DFT results

According to r2SCAN, La$_4$Pd$_3$O$_8$ (I4/mmm) has a lowest zone-center optical phonon frequency (negative if imaginary) of 21.05 cm⁻¹.
At the PBEsol level, Cs$_3$KAg$_4$O$_4$ (P1) shows a lowest zone-center optical phonon frequency (negative if imaginary) of 24.40 cm⁻¹, a mean electronic dielectric constant ε$_∞$ of 3.739 and a directionally averaged long-wavelength refractive index of 1.934.
According to EAM (force field), MoW$_3$ (Immm) has a lowest zone-center optical phonon frequency (negative if imaginary) of 136.3 cm⁻¹.
According to MACE-MPA-0 (machine-learned potential), ScInS$_2$ (R-3m) has a lowest zone-center optical phonon frequency (negative if imaginary) of 44.18 cm⁻¹.
According to MACE-MPA-0 (machine-learned potential), Cs$_2$CaCd$_2$S$_4$ (C2/m) has a lowest zone-center optical phonon frequency (negative if imaginary) of 38.50 cm⁻¹.
At the PBEsol level, Fr$_2$KInH$_2$F$_4$ (I4/mmm) shows a lowest zone-center optical phonon frequency (negative if imaginary) of 43.14 cm⁻¹, a mean electronic dielectric constant ε$_∞$ of 2.708, a directionally averaged long-wavelength refractive index of 1.646 and a Δn (n$_e$ − n$_o$) of 0.025.
At the PBEsol level, Ta$_5$W (Cmmm) shows a lowest zone-center optical phonon frequency (negative if imaginary) of 92.62 cm⁻¹.
At the MACE-MPA-0 (machine-learned potential) level, MgHfZnGa (Pmmm) shows a lowest zone-center optical phonon frequency (negative if imaginary) of 104.7 cm⁻¹.
At the HSE12 level, Sc$_3$AlO (P6$_3$/mmc) shows a lowest zone-center optical phonon frequency (negative if imaginary) of 109.6 cm⁻¹.
According to r2SCAN, zinc orthogermanate (I-42m) has a lowest zone-center optical phonon frequency (negative if imaginary) of 139.1 cm⁻¹, a directionally averaged lattice thermal conductivity κ$_L$ at 300 K of 16.93 W m⁻¹ K⁻¹, a κ$_L$ perpendicular to c at 300 K of 13.67 W m⁻¹ K⁻¹, a c-axis component of the lattice thermal conductivity tensor at 300 K of 23.44 W m⁻¹ K⁻¹ and a mean phonon thermal conductivity κ$_{ph}$ at 300 K, excluding phonon-isotope scattering of 17.60 W m⁻¹ K⁻¹.
According to PBEsol, Zn$_2$Hg$_4$STe$_5$ (P3m1) has a lowest zone-center optical phonon frequency (negative if imaginary) of 15.63 cm⁻¹.
According to r2SCAN, copper selenophosphate (P-43m) ((001) in-plane biaxial strain of +1%) has a lowest zone-center optical phonon frequency (negative if imaginary) of 58.07 cm⁻¹.